First-principles data

Q: What does PET-OMat-S (machine-learned potential) give for beryllium copper scandium telluride (Be2CuScTe4) (I-42m, no. 121)?
A: The elastic tensor component C44 is 15.86 GPa, the isotropic Poisson ratio (VRH) is 0.355, the aggregate compressional wave velocity VP is 3.762 km/s, the transverse acoustic velocity vT in polycrystalline form is 1.783 km/s and the Debye temperature from elastic constants is 199.8 K.

Task: estimate the PET-OMat-S (machine-learned potential) result for platinum telluride (Pt3Te2) (R32, no. 155).
Answer: elastic tensor component C44 27.08 GPa, isotropic Poisson ratio (VRH) 0.368, aggregate compressional wave velocity VP 3.419 km/s, transverse acoustic velocity vT in polycrystalline form 1.564 km/s and Debye temperature from elastic constants 188.1 K